{"compound": "Ca3GaN", "space_group": "Pm-3m", "method": "r²SCAN", "width of the hyperbolic range of photon energy [eV]": 0.00, "chroma C*": 14, "lightness L*": 55, "redness a*": -1, "yellowness b*": 14, "least plasma energy over polarisations [eV]": 3.65}
{"compound": "CaSn2Sb2Te", "space_group": "P4/nmm", "method": "r²SCAN", "width of the hyperbolic range of photon energy [eV]": 0.12, "chroma C*": 1, "lightness L*": 89, "redness a*": 0.00, "yellowness b*": -1, "least plasma energy over polarisations [eV]": 0.08}
{"compound": "ScNiGe", "space_group": "Pnma", "method": "r²SCAN", "width of the hyperbolic range of photon energy [eV]": 0.00, "chroma C*": 3, "lightness L*": 73, "redness a*": 2, "yellowness b*": 2, "least plasma energy over polarisations [eV]": 2.84}
{"compound": "Sr3Au2Zn2P4", "space_group": "P-3m1", "method": "r2SCAN+rVV10", "width of the hyperbolic range of photon energy [eV]": 0.00, "chroma C*": 3, "lightness L*": 69, "redness a*": -1, "yellowness b*": -2, "share of sunlight that a flat surface absorbs [%]": 66}
{"compound": "ordered Ca2Mg0.5Hg2.5", "space_group": "P4/mmm", "method": "r²SCAN", "width of the hyperbolic range of photon energy [eV]": 0.00, "chroma C*": 16, "lightness L*": 88, "redness a*": 1, "yellowness b*": 16, "least plasma energy over polarisations [eV]": 5.97}
{"compound": "Ca2HgZn2", "space_group": "I4/mmm", "method": "r²SCAN", "width of the hyperbolic range of photon energy [eV]": 0.00, "chroma C*": 3, "lightness L*": 91, "redness a*": 0.00, "yellowness b*": 3, "least plasma energy over polarisations [eV]": 4.45}
{"compound": "Nb5Se4", "space_group": "I4/m", "method": "r2SCAN+rVV10", "width of the hyperbolic range of photon energy [eV]": 0.00, "chroma C*": 2, "lightness L*": 76, "redness a*": 1, "yellowness b*": 1, "least plasma energy over polarisations [eV]": 2.86}
{"compound": "InMo6S8", "space_group": "R-3", "method": "r2SCAN+rVV10", "width of the hyperbolic range of photon energy [eV]": 0.00, "chroma C*": 3, "lightness L*": 71, "redness a*": 3, "yellowness b*": 0.00, "least plasma energy over polarisations [eV]": 1.44}
{"compound": "Ca2Mg3Al", "space_group": "P63/mmc", "method": "r²SCAN", "width of the hyperbolic range of photon energy [eV]": 0.00, "chroma C*": 1, "lightness L*": 88, "redness a*": 0.00, "yellowness b*": 1, "least plasma energy over polarisations [eV]": 3.12}
{"compound": "MgZrRu2", "space_group": "Fm-3m", "method": "r2SCAN+rVV10", "width of the hyperbolic range of photon energy [eV]": 0.00, "chroma C*": 10, "lightness L*": 67, "redness a*": 7, "yellowness b*": -7, "least plasma energy over polarisations [eV]": 5.17}
{"compound": "CaHg5Zn2", "space_group": "Immm", "method": "r²SCAN", "width of the hyperbolic range of photon energy [eV]": 0.00, "chroma C*": 1, "lightness L*": 88, "redness a*": 1, "yellowness b*": 1, "least plasma energy over polarisations [eV]": 5.15}
{"compound": "Zr2CBi2", "space_group": "P-3m1", "method": "r2SCAN+rVV10", "width of the hyperbolic range of photon energy [eV]": 0.41, "chroma C*": 3, "lightness L*": 80, "redness a*": -1, "yellowness b*": 3, "least plasma energy over polarisations [eV]": 1.55}
{"compound": "Ta2NbAlB8", "space_group": "P6/mmm", "method": "r²SCAN", "width of the hyperbolic range of photon energy [eV]": 0.00, "chroma C*": 7, "lightness L*": 79, "redness a*": 2, "yellowness b*": 6, "least plasma energy over polarisations [eV]": 4.95}
{"compound": "Na2CaPt", "space_group": "Cmcm", "method": "r²SCAN", "width of the hyperbolic range of photon energy [eV]": 0.00, "chroma C*": 8, "lightness L*": 78, "redness a*": 3, "yellowness b*": 8, "least plasma energy over polarisations [eV]": 3.08}
{"compound": "orthorhombic PdSe2", "space_group": "Pbca", "method": "r2SCAN+rVV10", "width of the hyperbolic range of photon energy [eV]": 0.00, "chroma C*": 4, "lightness L*": 71, "redness a*": 3, "yellowness b*": 2, "share of sunlight that a flat surface absorbs [%]": 57}
{"compound": "BiSb", "space_group": "Fm-3m", "method": "r2SCAN+rVV10", "width of the hyperbolic range of photon energy [eV]": 0.00, "chroma C*": 0.00, "lightness L*": 99, "redness a*": 0.00, "yellowness b*": 0.00, "least plasma energy over polarisations [eV]": 5.61}
{"compound": "LiRuIn2", "space_group": "Fm-3m", "method": "r²SCAN", "width of the hyperbolic range of photon energy [eV]": 0.00, "chroma C*": 4, "lightness L*": 78, "redness a*": 4, "yellowness b*": 2, "least plasma energy over polarisations [eV]": 6.08}
{"compound": "MgTiPd2", "space_group": "Fm-3m", "method": "r²SCAN", "width of the hyperbolic range of photon energy [eV]": 0.00, "chroma C*": 4, "lightness L*": 75, "redness a*": -4, "yellowness b*": 0.00, "least plasma energy over polarisations [eV]": 4.91}
{"compound": "CaZnAl2", "space_group": "Cmcm", "method": "r²SCAN", "width of the hyperbolic range of photon energy [eV]": 0.00, "chroma C*": 4, "lightness L*": 83, "redness a*": 0.00, "yellowness b*": -4, "least plasma energy over polarisations [eV]": 3.51}
{"compound": "KGa2Sn2", "space_group": "I4/mmm", "method": "r²SCAN", "width of the hyperbolic range of photon energy [eV]": 1.03, "chroma C*": 10, "lightness L*": 74, "redness a*": 1, "yellowness b*": -10, "least plasma energy over polarisations [eV]": 2.30}
{"compound": "Mg2Au2Al", "space_group": "I4mm", "method": "r²SCAN", "width of the hyperbolic range of photon energy [eV]": 0.00, "chroma C*": 2, "lightness L*": 90, "redness a*": 2, "yellowness b*": -1, "least plasma energy over polarisations [eV]": 5.68}
{"compound": "LiPd4Al3", "space_group": "Im-3m", "method": "r²SCAN", "width of the hyperbolic range of photon energy [eV]": 0.00, "chroma C*": 24, "lightness L*": 82, "redness a*": 4, "yellowness b*": 24, "least plasma energy over polarisations [eV]": 7.03}
{"compound": "Li2Sn3", "space_group": "P4/mmm", "method": "r²SCAN", "width of the hyperbolic range of photon energy [eV]": 0.00, "chroma C*": 2, "lightness L*": 93, "redness a*": -2, "yellowness b*": -1, "least plasma energy over polarisations [eV]": 6.14}
{"compound": "LuPdZn", "space_group": "Pnma", "method": "r2SCAN+rVV10", "width of the hyperbolic range of photon energy [eV]": 0.00, "chroma C*": 7, "lightness L*": 81, "redness a*": 1, "yellowness b*": 6, "least plasma energy over polarisations [eV]": 3.28}